DFT results

MACE-MPA-0+D3(BJ) (machine-learned potential) predicts that HfZrGe$_{2}$O$_{8}$ (I$\bar{4}$, tetragonal) (under biaxial strain of -3% in the (001) plane) has a ΔE vs. the undeformed cell of 26.33 meV atom⁻¹ and an average in-plane stress (tensile positive) of -13.62 GPa.

PET-MAD-S 1.6+D3(BJ) (machine-learned potential) predicts that Li$_{2}$SrHfGe$_{2}$ (P$\bar{6}$2m, hexagonal) (-2.4% uniaxial deformation along [11$\bar{2}$0]) has a ΔE vs. the undeformed cell of 3.184 meV atom⁻¹ and a stress along the uniaxial loading direction (positive for tension) of -2.172 GPa.

GFN1-xTB (tight binding) predicts that WMoS$_{4}$ (R3m, rhombohedral) (+1.5% uniaxial deformation along [1$\bar{1}$00]) (remark: doubtful: it relaxed to a cell whose proportions differ from the given one's by over 8%) has a ΔE vs. the undeformed cell of 1.911 meV atom⁻¹ and a stress along the uniaxial loading direction (positive for tension) of 2.374 GPa.

DFT (PBEsol) predicts that Ba$_{2}$STe (R$\bar{3}$m, rhombohedral) ((0001) biaxial strain, ε$_{∥}$ = +1.5%, ε$_{⊥}$ = 0) has a ΔE vs. the undeformed cell of 3.984 meV atom⁻¹ and an average in-plane stress (tensile positive) of 1.210 GPa.

PET-OMAD-S (machine-learned potential) predicts that ordered TaW0.5Mo0.5P2 (Pmm2) (-0.5% uniaxial deformation along [100]) has a ΔE vs. the undeformed cell of 0.226 meV atom⁻¹ and a stress along the uniaxial loading direction (positive for tension) of -0.989 GPa.

SevenNet-l3i5 (machine-learned potential) gives GaAlO3 (R3c) (-1.5% uniaxial strain along [0001]) a ΔE vs. the undeformed cell of 2.177 meV atom⁻¹ and a stress along the uniaxial loading direction (positive for tension) of -4.936 GPa.

DFT (PBEsol) predicts that Ba$_{3}$SrNb$_{2}$O$_{9}$ (P$\bar{3}$m1, trigonal) (+2% strain along the [0001] axis, no transverse cell relaxation) has a ΔE vs. the undeformed cell of 1.700 meV atom⁻¹ and a stress along the uniaxial loading direction (positive for tension) of 1.956 GPa.

PET-OMat-S (machine-learned potential) predicts that WMo$_{5}$ (P2/m, monoclinic) (-0.5% uniaxial deformation along [100]) has a ΔE vs. the undeformed cell of 0.318 meV atom⁻¹ and a stress along the uniaxial loading direction (positive for tension) of -1.328 GPa.

MACE-MPA-0+D3(BJ) (machine-learned potential) predicts that Sn$_{2}$S$_{3}$Se (Cm, monoclinic) (under biaxial strain of -1.5% in the (100) plane) has a ΔE vs. the undeformed cell of 5.615 meV atom⁻¹ and an average in-plane stress (tensile positive) of -2.694 GPa.

SevenNet-0 (machine-learned potential) gives CrMoN$_{2}$ (Pmm2, orthorhombic) (under biaxial strain of -1.5% in the (001) plane) a ΔE vs. the undeformed cell of 7.502 meV atom⁻¹ and an average in-plane stress (tensile positive) of -8.430 GPa.

rigid-ion Morse (force field) predicts that MgZnO$_{2}$ (P3m1, trigonal) ((11$\bar{2}$0) biaxial strain, ε$_{∥}$ = +3%, ε$_{⊥}$ = 0) has a ΔE vs. the undeformed cell of 17.53 meV atom⁻¹ and an average in-plane stress (tensile positive) of 7.428 GPa.

PET-MAD-S 1.6 (machine-learned potential) gives ordered PbS0.25Se0.25Te0.5 (P2/m) ([100], [010] shear strain component = +5.4%) a ΔE vs. the undeformed cell of 6.970 meV atom⁻¹ and a shear stress of 1.314 GPa.

PET-OMat-S (machine-learned potential) gives Ta$_{2}$WMoC$_{4}$ (Amm2, orthorhombic) (under biaxial strain of +3% in the (010) plane) a ΔE vs. the undeformed cell of 37.30 meV atom⁻¹ and an average in-plane stress (tensile positive) of 17.36 GPa.

PET-OMAD-S+D3(BJ) (machine-learned potential) predicts that HgZnS$_{2}$ (P6$_{3}$mc, hexagonal) (+0.75% uniaxial deformation along [1$\bar{1}$00]) has a ΔE vs. the undeformed cell of 0.221 meV atom⁻¹ and a stress along the uniaxial loading direction (positive for tension) of 0.442 GPa.

PET-OMAD-S (machine-learned potential) predicts that γ-Ge3N4 (Fd-3m) (+1% uniaxial strain along [110]) has a ΔE vs. the undeformed cell of 1.199 meV atom⁻¹ and a stress along the uniaxial loading direction (positive for tension) of 3.913 GPa.

MACE-MPA-0 (machine-learned potential) gives Ta$_{4}$VN$_{5}$ (P$\bar{6}$m2, hexagonal) (under biaxial strain of -0.8% in the (0001) plane) a ΔE vs. the undeformed cell of 3.004 meV atom⁻¹ and an average in-plane stress (tensile positive) of -5.746 GPa.

PET-MAD-S 1.6 (machine-learned potential) predicts that Nb$_{2}$CN (Imm2, orthorhombic) (under biaxial strain of +3% in the (010) plane) has a ΔE vs. the undeformed cell of 34.11 meV atom⁻¹ and an average in-plane stress (tensile positive) of 15.76 GPa.

PBEsol+D3 gives MgGa2GeN4 (Pmm2) (+2% biaxial strain in the (001) plane) a ΔE vs. the undeformed cell of 5.405 meV atom⁻¹ and an average in-plane stress (tensile positive) of 3.608 GPa.

DFT (PBE) predicts that GaAl$_{5}$As$_{6}$ (Cm, monoclinic) (-2% uniaxial deformation along [100]) has a ΔE vs. the undeformed cell of 3.011 meV atom⁻¹ and a stress along the uniaxial loading direction (positive for tension) of -2.008 GPa.

WC gives mohite (Cu$_{2}$SnS$_{3}$) (under biaxial strain of +2.4% in the (001) plane) a ΔE vs. the undeformed cell of 9.491 meV atom⁻¹ and an average in-plane stress (tensile positive) of 3.118 GPa.

SevenNet-0 (machine-learned potential) gives TiCo$_{2}$Ta (P4/mmm, tetragonal) ([001], [110] shear strain component = +3.6%) (remark: doubtful: it relaxed to a cell whose proportions differ from the given one's by over 8%) a ΔE vs. the undeformed cell of 2.320 meV atom⁻¹ and a shear stress of 1.479 GPa.

SevenNet-l3i5+D3(BJ) (machine-learned potential) predicts that NaMn$_{2}$InTe$_{4}$ (I$\bar{4}$2m, tetragonal) (+3% uniaxial deformation along [110]) has a ΔE vs. the undeformed cell of 1.865 meV atom⁻¹ and a stress along the uniaxial loading direction (positive for tension) of 0.588 GPa.

PET-MAD-S 1.6 (machine-learned potential) predicts that GeSiN2O (Cm) (+1.5% uniaxial strain along [100], other dimensions held) has a ΔE vs. the undeformed cell of 1.749 meV atom⁻¹ and a stress along the uniaxial loading direction (positive for tension) of 2.970 GPa.

SevenNet-0 (machine-learned potential) predicts that MnTe (Fm$\bar{3}$m, cubic) (under biaxial strain of +1% in the (111) plane) (remark: not the ground state) has a ΔE vs. the undeformed cell of 0.941 meV atom⁻¹ and an average in-plane stress (tensile positive) of 0.640 GPa.